DFT results

Electrons in the conduction band of rhombohedral CdSnF6 (R-3, rhombohedral) was studied in HSE06 + spin-orbit coupling, where its thermoelectric power at 900 K and a carrier density of 1e+18 cm⁻³ equals -554 μV K⁻¹, its thermoelectric power at 900 K and a carrier density of 1e+19 cm⁻³ equals -357 μV K⁻¹ and its thermoelectric power at 900 K and a carrier density of 1e+20 cm⁻³ equals -171 μV K⁻¹.

Holes in pyrochlore-type indium disilicate was studied in r2SCAN + spin-orbit coupling, where its thermoelectric power at 900 K and a carrier density of 1e+18 cm⁻³ equals 851 μV K⁻¹, its thermoelectric power at 900 K and a carrier density of 1e+19 cm⁻³ equals 653 μV K⁻¹, its thermoelectric power at 900 K and a carrier density of 1e+20 cm⁻³ equals 454 μV K⁻¹ and its thermoelectric power at 900 K and a carrier density of 1e+21 cm⁻³ equals 254 μV K⁻¹.

Within r2SCAN + spin-orbit coupling, electrons in Ag2CdSiSe2S2 (C2) is found to have a thermoelectric power at 900 K and a carrier density of 1e+18 cm⁻³ of -420 μV K⁻¹, a thermoelectric power at 900 K and a carrier density of 1e+19 cm⁻³ of -231 μV K⁻¹ and a thermoelectric power at 900 K and a carrier density of 1e+20 cm⁻³ of -86 μV K⁻¹.

Holes in orthorhombic SrAlH5 (Pbcm, orthorhombic) was studied in HSE06 + spin-orbit coupling, where its thermoelectric power at 900 K and a carrier density of 1e+18 cm⁻³ equals 717 μV K⁻¹, its thermoelectric power at 900 K and a carrier density of 1e+19 cm⁻³ equals 520 μV K⁻¹, its thermoelectric power at 900 K and a carrier density of 1e+20 cm⁻³ equals 334 μV K⁻¹ and its thermoelectric power at 900 K and a carrier density of 1e+21 cm⁻³ equals 190 μV K⁻¹.

Within r2SCAN + spin-orbit coupling, electrons in the conduction band of monoclinic Ag3ZrF7 (Cm, monoclinic) is found to have a thermoelectric power at 900 K and a carrier density of 1e+18 cm⁻³ of -592 μV K⁻¹, a thermoelectric power at 900 K and a carrier density of 1e+19 cm⁻³ of -395 μV K⁻¹, a thermoelectric power at 900 K and a carrier density of 1e+20 cm⁻³ of -205 μV K⁻¹ and a thermoelectric power at 900 K and a carrier density of 1e+21 cm⁻³ of -65 μV K⁻¹.

Electrons in the conduction band of tetragonal CdZnSi2P4 (I-4, tetragonal) was studied in HSE06 + spin-orbit coupling, where its thermoelectric power at 900 K and a carrier density of 1e+18 cm⁻³ equals -628 μV K⁻¹, its thermoelectric power at 900 K and a carrier density of 1e+19 cm⁻³ equals -431 μV K⁻¹, its thermoelectric power at 900 K and a carrier density of 1e+20 cm⁻³ equals -247 μV K⁻¹ and its thermoelectric power at 900 K and a carrier density of 1e+21 cm⁻³ equals -104 μV K⁻¹.

Within r2SCAN + spin-orbit coupling, holes in chalcopyrite CdSnSb2 (remark: The undoped crystal's own electrons and holes change the coefficient by 10 μV/K or more up to 10¹⁹ per cm³ at 300 K, up to 10¹⁹ at 600 K and up to 10²⁰ at 900 K, and the second set's often at heavier doping and lower temperature too. Those values, of which some even have their sign reversed, hang on the gap, and on giving electrons and holes the same relaxation time. r2SCAN usually makes a gap too narrow) is found to have a thermoelectric power at 900 K and a carrier density of 1e+18 cm⁻³ of -104 μV K⁻¹, a thermoelectric power at 900 K and a carrier density of 1e+19 cm⁻³ of -14 μV K⁻¹, a thermoelectric power at 900 K and a carrier density of 1e+20 cm⁻³ of 166 μV K⁻¹ and a thermoelectric power at 900 K and a carrier density of 1e+21 cm⁻³ of 77 μV K⁻¹.

Within r2SCAN + spin-orbit coupling, electrons in 21R-SiC (R3m) is found to have a thermoelectric power at 900 K and a carrier density of 1e+18 cm⁻³ of -640 μV K⁻¹, a thermoelectric power at 900 K and a carrier density of 1e+20 cm⁻³ of -245 μV K⁻¹ and a thermoelectric power at 900 K and a carrier density of 1e+21 cm⁻³ of -89 μV K⁻¹.